formula	system	theory	remark	result
hydroxylated (101) face of α-cristobalite SiO2 with 4.9 OH nm⁻² present as single silanols	band of the O-C stretch of CH3 bonded to O (the 3rd highest in wavenumber of 3 such; one mode per cell) at the reacting site before the step O-Hf(OMe)3* + H2O → O-Hf(OH)(OMe)2* + MeOH (earlier: Hf(OMe)4 monomer binds at O-H and loses OMe as MeOH), 1.6 nm² per periodic cell	GGA-PBEsol	-	mean length of the stretching bonds 1.422 Å
Ru(0001) surface with a (2×2) overlayer of O in hcp hollows at 0.25 ML coverage	band of the Ru-O stretch of O bonded to three Ru and Si (one mode per cell) at the reacting site after the step SiMe3(NMe2) → SiMe3* + NMe2*, 1.0 nm² per periodic cell	rev-vdW-DF2	the product may have lower forms	mean length of the stretching bonds 2.169 Å
(0001) face of beta-Si3N4 carrying 6.0 NH2 sites and 6.0 NH sites per nm²	band of the symmetric N-H stretch of weakly hydrogen-bonded NH2 bonded to Si (one mode per cell) at the reacting site before the step N-HfCl(NH2)2* + NH3 → N-Hf(NH2)3* + HCl (earlier: HfCl4 binds at N-H and loses Cl as HCl, then NH3 replaces the grafted group's Cl with NH2, releasing HCl (twice)), 1.5 nm² per periodic cell	r2SCAN+rVV10	-	mean length of the stretching bonds 1.012 Å; Cartesian force constant between the bond's two atoms (along the bond) 41.5 eV/Å²; hydrogen-bond length from H to N 2.29 Å
otherwise H-covered Si(110)	band of the antisymmetric Ge-H stretch of GeH3 bonded to Ge (2 modes per cell) at the reacting site after the step GeH4(g) → GeH3* + H* (at two bonded surface atoms (bare Ge and bare Ge)), 1.3 nm² cell	GGA-PBEsol	the product may have lower forms	mean length of the stretching bonds 1.536 Å
hydroxyl-covered (0001) face of alpha-Al2O3 with 15.3 bridged OH groups/nm²	band of the Ru-C stretch of CH bonded to two C and Ru (mixed with the skeletal bend at CH bonded to two C and Ru; the lower in wavenumber of 2 such; one mode per cell) at the reacting site after the step Ru(chd)(CO)3 → Ru(chd)(CO)2* + CO (chd = 1,3-cyclohexadiene), 1.4 nm² per periodic cell	r2SCAN+rVV10	the product may have lower forms	mean length of the stretching bonds 2.205 Å; Cartesian force constant between the bond's two atoms (along the bond) 6.2 eV/Å²; share of the named motion in the band 55 %
adsorbate-free hexagonal La2O3(0001)	band of the symmetric Mo-O stretch of O bonded to La and Mo (one mode per cell) at the reacting site after the step MoO2Cl2 → MoO2Cl* + Cl*, 1.2 nm² per periodic cell	rev-vdW-DF2	the product may have lower forms	mean length of the stretching bonds 1.772 Å
amorphous InGaZnO4 with 6.9 OH per nm²	band of the O-H stretch of OH bonded to Ga (one mode per cell) at the reacting site before the step O-HfCl3* + H2O → O-HfCl2(OH)* + HCl (earlier: HfCl4 binds at O-H and loses Cl as HCl), 1.2 nm² cell	rev-vdW-DF2	one small patch, and a learned potential made the glass; other bonds also changed, which the equation doesn't show	mean length of the stretching bonds 0.974 Å